Simulation summary

1. orthorhombic PtAgCuAl [#47], under biaxial strain of +1.6% in the (001) plane: SCAN density of states within about 0.2 eV of the Fermi level 0.342 states/eV per atom, mean Fermi velocity 7.639 10⁵ m/s
2. LuVF6 [Fm-3m]: v2-sregTM (remark: doubtful: the average over energy may be far from the value at the Fermi level itself, and can even change the other way) density of states within about 0.2 eV of the Fermi level 0.928 states/eV per atom
3. orthorhombic Nb2B3 [#63]: DFT (PBEsol) density of states within about 0.2 eV of the Fermi level 0.269 states/eV per atom
4. Ir2Rh3Ag [P3m1], +1.5% uniaxial strain along [0001], other dimensions held: r2SCAN meta-GGA density of states within about 0.2 eV of the Fermi level 1.257 states/eV per atom, energy relative to the unstrained cell 3.621 meV/atom, uniaxial stress, positive in tension 5.359 GPa
5. tetragonal SrMgAg5 [#119], under biaxial strain of +1% in the (001) plane: DFT (PBEsol) density of states within about 0.2 eV of the Fermi level 0.388 states/eV per atom, energy relative to the unstrained cell 1.656 meV/atom, mean in-plane stress, positive in tension 1.337 GPa
6. RuB [P-6m2], at 6 GPa: SOGGA density of states within about 0.2 eV of the Fermi level 0.255 states/eV per atom, mean Fermi velocity 6.993 10⁵ m/s
7. C15 NbCr2 [#227], ε_[110] = -1%, uniaxial: TM density of states within about 0.2 eV of the Fermi level 1.090 states/eV per atom
8. tetragonal CeSF [#129], under biaxial strain of +1.5% in the (001) plane: OFR2 (remark: doubtful: the average over energy may be far from the value at the Fermi level itself, and can even change the other way) density of states within about 0.2 eV of the Fermi level 1.637 states/eV per atom
9. tetragonal Dy2RePt3Si4 [#115]: DFT (PBEsol) density of states within about 0.2 eV of the Fermi level 1.655 states/eV per atom, spin polarisation near the Fermi level -74.72 %, largest spin moment on one atom 4.721 μB
10. Nb3CrAl2B2 [P3m1]: DFT (PBEsol) density of states within about 0.2 eV of the Fermi level 0.455 states/eV per atom, shear modulus (Hill average) 107.4 GPa, Young's modulus (Hill average) 265.0 GPa, elastic constant C11 294.8 GPa, elastic constant C12 91.37 GPa, elastic constant C13 116.3 GPa
11. Sn2WSe4Te2 [P3m1]: LAK density of states within about 0.2 eV of the Fermi level 0.155 states/eV per atom
12. tetragonal Ta8Co [#139]: r2SCAN meta-GGA density of states within about 0.2 eV of the Fermi level 0.867 states/eV per atom
13. cubic MnPtPdSn [#216], at p = 4 GPa: DFT (PBEsol) density of states within about 0.2 eV of the Fermi level 0.473 states/eV per atom, mean Fermi velocity 6.313 10⁵ m/s, spin polarisation near the Fermi level -20.35 %, largest spin moment on one atom 3.771 μB
14. tetragonal Ta3Cr5 [#123], cell parameters taken from V3Cr5: LAK density of states within about 0.2 eV of the Fermi level 0.506 states/eV per atom
15. D03 Mn3Si, under biaxial strain of +1% in the (001) plane: r2SCAN meta-GGA density of states within about 0.2 eV of the Fermi level 0.576 states/eV per atom, mean Fermi velocity 2.606 10⁵ m/s, spin polarisation near the Fermi level 58.71 %, largest spin moment on one atom 2.886 μB; vs expt.: unstrained Mn3Si (DO3, Fm-3m): ordered moment = 1.72 μB (for Mn, B site)
16. monoclinic Nb2Mo5 [#12], under biaxial strain of -1.5% in the (001) plane: HISS density of states within about 0.2 eV of the Fermi level 0.380 states/eV per atom, energy relative to the unstrained cell 11.82 meV/atom, mean in-plane stress, positive in tension -7.989 GPa